Simulation summary

| Crystal | Symmetry | System | Functional | Remark | Result |
|---|---|---|---|---|---|
| S on Si's site near the interface of pseudomorphic Si0.75Ge0.25 on Si(001) | - | 2.1 Å into the Si from interface 1, at a site bonded to 4 Si | HISS | one site in one model; the same calculation in HSE06 missed its lab check | +2/+1 CTL relative to the Si0.75Ge0.25 VBM 0.34 eV; +1/0 CTL relative to the Si0.75Ge0.25 VBM 1.02 eV |
| shorted metal-ferroelectric-metal structure of Pca2_1 Hf0.5Zr0.5O2(001) with Mo(110) as top and bottom electrodes | - | 8-cation-layer film, cation-ordered, strained bcc Mo electrodes matching the film, abrupt single domain, cubic fluorite taken as zero polarization, W in place of Mo in the top electrode's first plane, the top interface at the head of P | r2SCAN+rVV10 | not checked against measurements | P_z(film center)/P_z(bulk) 105 % |
| amorphous Si3N4 with 4.3 NH2 and 4.3 NH per nm² | - | etch step (*N)SiF3 + HF(g) → *NH + SiF4(g) (HF breaking the last Si-N back bond; once the site has reacted with 2 HF; the site also has a dative bond to *NH2), at the Si that starts bonded to F at 1.61, F at 1.61, F at 1.63, N at 1.73 and N at 2.15 Å, whose 1.73 Å bond breaks, 1.16 nm² cell | HSE06-D3(BJ)//r2SCAN+rVV10 | not checked against measurements; one patch of a glass that a learned potential made; one site of one small amorphous model; the surface is metastable, as it has a lower form | adsorption energy ΔE_ads of the unreacted species (more negative = more strongly bound) -0.84 eV |
| amorphous oxide of Ga and Zn in the atomic ratio 2:1 | - | Ga atom (bonded to 4 O; 3.96 Å from the defect) at interstitial H (charge -1; as H on metal; nearest metals Ga at 1.6 Å, Zn at 1.9 Å, Ga at 3.0 Å, Ga at 3.3 Å and Ga at 3.6 Å) | HSE06 on r2SCAN geometries | such values missed their lab check; a learned potential made the glass; usually not the lowest form at this charge; includes a lasting rearrangement of the glass | ⁷¹Ga quadrupolar coupling constant C_Q 12.0 MHz |
| bixbyite In2O3 | Ia-3, No. 206 | O_{i}–H_{i} pair, total magnetic moment 1 μB for q = +2 and 0 μB for q = +1, metastable configuration at q = +1 | HSE06 + one-dimensional multiphonon theory | the pair isn't bound at some charges; other routes probably dominate; such values missed their lab check badly, and real capture can be far faster | direct non-radiative multiphonon capture cross-section for electrons at 300 K, defect initially in charge state +2 2.4e-15 cm²; direct non-radiative multiphonon capture cross-section for electrons at 150 K, defect initially in charge state +2 3.6e-15 cm²; direct non-radiative multiphonon capture cross-section for electrons at 450 K, defect initially in charge state +2 1.9e-15 cm²; direct multiphonon rate coefficient for electron capture at T = 300 K into the defect with initial charge q = +2 6.1e-08 cm³/s; local Arrhenius activation energy of the electron-capture cross-section σ_n at about 300 K, trap charge +2 before capture -0.01 eV |
| HfO2/SiO2 on Si(110) | - | Hf atom (bonded to 6 O at 1.94 to 2.44 Å; 2.0 Å from the defect's centre; 3.4 Å into the amorphous HfO2 from the SiO2/HfO2 interface nearest the channel's upper face) at an O vacancy (charge +2; 3.5 Å into the amorphous HfO2 from the SiO2/HfO2 interface nearest the channel's upper face) in a stack | HSE06 | one small model of the interface; includes a wider rearrangement of the stack; atoms move off their sites; the defect has rebonded away from its first site | ground-state intrinsic atomic orbital (IAO) charge on the hafnium atom 1.53 e |
| ZnO (wurtzite), Zr content 4.17% of cation sites, compensating cation vacancies 4.17% of cation sites | - | stress-free, Zn44Zr2O48 SQS supercell, one configuration | PBEsol | not checked against measurements; the gap is narrow, which makes responses unsure | static dielectric constant perpendicular to c at fixed strain 10.16; ε_∥(0) for E ∥ c at fixed strain 11.94 |
| fluorinated monoclinic HfO2(-111) surface at a F coverage of 18.3 nm⁻² | - | ligand transfer F* + SnCl4 → Cl* + SnFCl3, which hands Cl to a top Hf atom (originally bonded to 5 F and 3 O), 1.31 nm² surface cell | r2SCAN+rVV10 | the starting site has a lower form; the surface is metastable, as it has a lower form | Cl-Hf distance of the newly formed bond in the product 2.35 angstrom |
| reaction Rh(C2H4)2(acac)* → Rh(C2H4)2* + acac* on Rh(111) precovered with 23.5 B per nm² | - | 1.57 nm² cell, acac: acetylacetonate | rev-vdW-DF2 | this method missed its lab check on clean surfaces' barriers; the layer has a lower arrangement that the search missed; the surface itself rearranges; the search may have missed a lower arrangement of the layer; DFT didn't follow the whole path | apparent activation energy relative to the gas-phase reactant -1.72 eV; TS energy shift, covered minus clean surface, gas-referenced 0.30 eV |
| thermal ALD of W on W(110) from W(C6H6)2, then CH3OH | - | doses: 10 Pa for 2 s then 100 Pa for 10 s, with 5 s purges | a mean-field microkinetic model on optB88-vdW//rev-vdW-DF2 (worse than guessing on published processes) | this model missed its lab check; the model has no sink for the precursor's carbon, so any that stays limits growth; saturation is unsure, as dense layers rebuild the surface; no growth of W, with solid C favoured; that may be false, as this functional puts deposition too far uphill; the lack of growth may be false, as a ligand can't leave in the model | net number of W atoms deposited per unit area per cycle at 100 °C 0.00 atoms/nm² |
| N dopant on the O site at the 180° (010) domain wall in orthorhombic Pca2_1 HfO2 | - | with the tetragonal pattern kept and the polar layers in register, at -2% biaxial strain across the polar axis, charge -1, defect at (0.25, 0.75, 0.25) of the non-polar parent's cell, 3-fold O site, one defect per 52 Å² of wall | LDA on r2SCAN+rVV10 geometries | not checked against measurements; uncorrected for its images' field, which can attract the wall | magnitude of the defect energy difference between the two domains 0.004 eV |
| wurtzite AlN | P6_3mc, No. 186 | N_{i}–H_{i} pair, charge +1, C1 symmetry, local vibrational mode: the highest of 4, mainly a stretch of N-H | r²SCAN | - | v = 0 → 1 transition wavenumber in this mode's one-dimensional anharmonic potential 2982 cm-1; ν_anh(0→2) 5771 cm-1; anharmonic fundamental ν_01 after H → D isotopic substitution 2212 cm-1; anharmonic H/D frequency ratio 1.348; percentage change in wavenumber from harmonic to anharmonic -6.0 % |
| amorphous oxide of In and Ga in the atomic ratio 3:1 | - | O atom (bonded to 3 In and 1 Ga at 1.84 to 2.52 Å), pristine structure from quench run 5 | r²SCAN | such values missed their lab check; a learned potential made the glass; the sign means little, as η is near 1 | C_Q (e²qQ/h) of ¹⁷O -3.47 MHz; asymmetry parameter of the nuclear quadrupole interaction 0.93 |
| surface reaction HCOOH_ads → CHOH_ads + O_ads on Mo(321) with 3.6 × 10¹⁴ cm⁻² of preadsorbed N(CH3)2 | - | surface cell area 1.11 nm² | r2SCAN+rVV10//rev-vdW-DF2 | the same calculation in rev-vdW-DF2 missed its lab check on clean surfaces' barriers | activation energy from the adsorbed reactant 0.52 eV; TS energy shift, covered minus clean surface, gas-referenced 0.34 eV |
| OH-terminated amorphous InGaZnO4 (6.9 OH nm⁻²) | - | band of the bend of OH bonded to Ga and In (one mode per cell) at the reacting site after the step O-H* + O-SiMe2(NMe2)* → (O)2SiMe2* + HNMe2 (earlier: SiMe2(NMe2)2 binds at O-H and loses NMe2 as HNMe2), cell area 1.2 nm² | rev-vdW-DF2 | such values missed their lab check in r2SCAN+rVV10; one small patch, and a learned potential made the glass; the product may have lower forms | harmonic vibrational frequency 957 cm-1 |
| Sb-doped MgZnO2 (Pmc2₁) with 3.12% of the Zn sites replaced by Sb (6.6×10²⁰ cm⁻³) | - | ordered alloy host, neutral dopants in a periodic supercell, lattice fixed at undoped r2SCAN values, C_s site, without spin-orbit coupling | LAK on r2SCAN geometries | not checked against measurements; another form is close in energy, and other methods may prefer it | average energy of the Sb p-derived conduction-band level, referenced to the valence band maximum 4.72 eV; bottom of the Sb p level in the conduction band (above the valence band edge) 4.40 eV; upper edge of the Sb p band in the conduction band, relative to the VBM 5.12 eV; occupation of the Sb p-like state in the conduction band 0.0 %; share on Sb of the Sb p level in the conduction band 37 % |
| vapor-phase ligand metathesis of ScH2Br with SiH4 giving ScH3 and SiH3Br | - | - | ωB97X-D3(BJ) | - | entropy of reaction at 298 K and 1 bar -0.7 J/(mol K); ΔZPVE from reactants to products -5.2 kJ/mol |
| Ti-site co-substituted BaTiO3 perovskite (1 Ga + 1 Ta, 8-f.u. cell) | - | lowest-energy config. found, zero-stress cell, s.g. Cm, pc axes a ≤ b ≤ c, monodomain, const. strain, 0 K | LDA | the same calculation in r2SCAN+rVV10 missed its lab check; seems to include a switch that may be irreversible; the cell is polar, so this may be a frozen ferroelectric's response | b-axis relative permittivity between −1 and +1 MV/cm 162; change in b-axis polarization from 0 to 1 MV/cm, for the stiffer sign of the field 5.82 μC/cm²; stored energy density at 1 MV/cm along the b axis for the stiffer field polarity 2.65 J/cm³; induced dipole moment per unit volume at 1 MV/cm along the dielectrically softer sense of b 22.63 μC/cm²; energy storage density at 1 MV/cm along b, in the softer direction 2.76 J/cm³ |
| monoclinic ZrO2 | P21/c | Cl on O's site next to a vacancy of O, charge +2, spin 1/2, on the O site with 3 Zr at a mean 2.09 Å and the O site with 3 Zr at a mean 2.09 Å, about C1 symmetry, nucleus: Zr with 6 O at 2.03 to 2.28 Å, 3.48 Å from the atom with the most spin | DD-PBE0 on HSE06 geometries | hardly checked against measurements for such a metal; much of the isotropic part may be the PAW potential's error; the isotropic part is numerically unsure by about 3 MHz; the orbital term is left out, and may be large; the isotropic part lacks core polarization | ⁹¹Zr Fermi contact term A_iso -53.1 MHz |
| the gas-phase ion-pair formation e⁻ + GaCp3 → GaCp2⁺ + Cp⁻ + e⁻ | - | - | r2SCAN-D4//ωB97X-D3(BJ) | not checked against measurements | 0 K thermochemical threshold energy 6.59 eV |
| amorphous oxide of In and Zn in the atomic ratio 1:5 | - | O atom (bonded to 1 In and 3 Zn; 3.08 Å from the defect) at an O vacancy (charge +2; the missing O was bonded to 4 Zn; nearest metals Zn at 2.1 Å, Zn at 2.4 Å, Zn at 2.5 Å, Zn at 3.1 Å and Zn at 3.2 Å) | r²SCAN | such values missed their lab check; a learned potential made the glass; includes a lasting rearrangement of the glass | C_Q (e²qQ/h) of ¹⁷O 4.02 MHz; asymmetry parameter of the nuclear quadrupole interaction 0.71 |
| Si3H8(ads) → SiH3SiH2SiH2(ads) + H(ads) on Si-terminated NbSi2(10-12), N(CH3)2-precovered at 3.9 nm⁻² | - | surface cell area 1.53 nm² | r2SCAN+rVV10//rev-vdW-DF2 | not checked against measurements; an adsorbed state may be short-lived; it may split as it lands; the layer rearranges into a higher form than its reference, and a lower one may exist; an adsorbate has partly split | reaction energy with each species adsorbed separately -0.78 eV |
| M-phase (P21/c) ZrO2 (-111) film with 6 layers of metal ions and vacuum on both sides | - | with 2 H2O taken up on each face, doped with 1 Ge for Zr per 44 Å² cell, dopants in the second cation layer | PBEsol on r2SCAN+rVV10 geometries | not checked against measurements; sensitive to the arrangement of H | E_vac offset change vs. undoped film (dopant-side face − far face) 0.00 eV |
| Be-doped layered hexagonal ZnO (25% of cation sites, layers held flat) | - | epitaxial constraint: wurtzite-phase (0001), biaxial strain +1%, single quasirandom configuration, Zn36Be12O48 | PBEsol | not checked against measurements | unit-cell parameter a 3.123 angstrom; unit-cell dimension along the c axis 4.936 angstrom |
| *Si2Cl6 → *SiCl2SiCl3 + *Cl on the Co/Si-terminated CoSi2(110) facet | - | - | rev-vdW-DF2 | this method missed its lab check; DFT didn't follow the whole path | activation energy from the adsorbed reactant 0.36 eV; apparent activation energy relative to the gas-phase reactant -0.22 eV |
| amorphous 4:1:1 indium-gallium-zinc oxide | - | O atom (neighbours Zn at 2.03 Å (which has 5 O), In at 2.05 Å (4 O), In at 2.11 Å (4 O); 2.75 Å from the defect) at an O vacancy holding two H (charge 0; as two H on metals; the missing O was bonded to 4 In; nearest metals In at 2.1 Å, In at 2.2 Å, In at 2.3 Å, In at 2.4 Å and Ga at 3.2 Å) | r²SCAN | such values missed their lab check; a learned potential made the glass | C_Q (e²qQ/h) of ¹⁷O 5.83 MHz; asymmetry parameter of the nuclear quadrupole interaction 0.33 |
| HCl-mediated splitting of the In–O bond in the In(OH)2(H2O)-OSi(OH)3 cluster model of indium silicate in aqueous media | - | 3 additional explicit water molecules, 1 M preassociated etchant, incoming ligand binds to the metal first | ωB97M-V/C-PCM//B3LYP-D4 | this method missed its lab check; the metal has fewer neighbors than in many solids, so may react far more easily than its film; the metal may hold too few waters; ωB97M-V's barriers on metals are below measured ones; forms with a further bridge, which can be much lower, were left out | overall free-energy barrier ΔG‡ (25 °C, largest climb from the reactants or any earlier minimum) 29.1 kJ/mol; log10 k (Eyring, per bond, k in s⁻¹, 25 °C, 1 M preassociated etchant) 7.7 |
| thermal atomic layer deposition of Cu on Cu(111) using [Cu(Me-amd)]2 followed by H2 | - | doses: 10 Pa for 2 s then 100 Pa for 10 s, with 5 s purges, Me-amd: N,N'-dimethylacetamidinate | a mean-field microkinetic model on rev-vdW-DF2 (worse than guessing on published processes) | this model missed its lab check; the precursor already loosens a ligand as it lands; the model has no sink for the precursor's carbon, so any that stays limits growth; no sign that the precursor is stable | highest temperature of the ALD window, scanned from 50 to 400 °C 125 °C |
| sphalerite ZnSe | - | Vac_{Zn}–Al_{Zn} pair, defect charge of -1 | r²SCAN | such values missed their lab check, which had only other elements | initial-state Se 3d BE shift vs. pristine bulk (one atom, 4.2 Å from defect center) 0.12 eV; initial-state Zn 2p core-level binding-energy shift relative to the perfect crystal, averaged over 4 atoms 5.2 Å from the defect center -0.56 eV; initial-state Zn 2p BE shift vs. pristine bulk (one atom, 5.9 Å from defect center) -0.57 eV |
| amorphous In-Ga-Zn oxide (In:Ga:Zn = 5:1:6) | - | Zn atom (bonded to 5 O; to 4 O without the defect; 2.43 Å from the defect) at an O vacancy holding one H (charge -1; as H on metal; the missing O was bonded to 4 In; nearest metals In at 1.5 Å, In at 2.1 Å, In at 2.2 Å, In at 2.5 Å and Zn at 3.7 Å) | r²SCAN | such values missed their lab check; a learned potential made the glass; it may ionize in a larger cell; metals trap two of the electrons, and in HSE06 such forms are almost never as stable as charge +1 | ⁶⁷Zn quadrupolar coupling constant C_Q -23.7 MHz; asymmetry parameter of the nuclear quadrupole interaction 0.66 |
| amorphous oxide of Ga and Zn in the atomic ratio 1:2 | - | O atom (bonded to 1 Ga and 2 Zn; to 2 Ga and 1 Zn without the defect; 1.80 Å from the defect) at an O vacancy with one H 3.8 Å away (charge -1; as H on metal; the missing O was bonded to 2 Ga and 1 Zn; the metals nearest to the vacant site are Zn at 1.7 Å, Ga at 1.8 Å, Zn at 2.1 Å, Zn at 2.4 Å and Zn at 2.8 Å) | LAK on r2SCAN geometries | such values missed their lab check; a learned potential made the glass; metals trap two of the electrons, and in HSE06 such forms are almost never as stable as charge +1; the sign means little, as η is near 1 | C_Q (e²qQ/h) of ¹⁷O 3.57 MHz |
| orthorhombic NiSi | Pnma, No. 62 | silver atoms randomly occupying nickel lattice sites, concentration 12% on the nickel sublattice, 6.2 per 100 sites overall | PBEsol | - | shortest Ag–Ag distance 2.70 angstrom; closest Ag···Ni contact 2.61 angstrom; closest Ag···Si contact 2.36 angstrom; shortest Ni–Ni distance 2.52 angstrom; closest Ni···Si contact 2.19 angstrom; shortest Si–Si distance 2.49 angstrom |